1. TiAgAl₂ (P6̄m2): BEEF-vdW energy of formation -0.19 eV per atom
2. CoPdB₂ (Amm2): HSE energy of formation 0.03 eV per atom
3. MnFe₂Ge₃ (Cmmm): r²SCAN energy of formation -0.04 eV per atom
4. Cd2Hg3STe4 (R3m): optPBE-vdW energy of formation -0.24 eV per atom
5. Pt₅InGa (P4/mmm): GGA-PBEsol energy of formation -0.35 eV per atom
6. AgAsSe (P3̄m1): r²SCAN energy of formation 0.05 eV per atom
7. In2Ga2As3Sb (R3m): LDA (remark: doubtful: it includes the strain energy of another functional's geometry) energy of formation -0.18 eV per atom
8. ZnCdAlGa3O8 (P-1): HSE energy of formation -1.90 eV per atom
9. ordered Fe₂Ga₀.₅Al₀.₅Sn (Pmmm): GGA-PBEsol energy of formation 0.01 eV per atom
10. VAlC₂ (P3m1): GGA-PBEsol energy of formation 0.11 eV per atom
11. Cu₄Ni (C2/m): r²SCAN energy of formation 0.02 eV per atom
12. PdCu₃ (Pmm2): r²SCAN energy of formation -0.06 eV per atom
13. TaAsO₅ (P4/nmm): WC (remark: doubtful: it includes the strain energy of another functional's geometry) energy of formation -1.99 eV per atom
14. In₇As₂Bi₅ (R3m): r²SCAN energy of formation -0.13 eV per atom
15. Na₄OCl₂ (I4/mmm): GGA-PBEsol energy of formation -1.57 eV per atom
16. MoIr2Si2 (P-3m1): r²SCAN energy of formation -0.35 eV per atom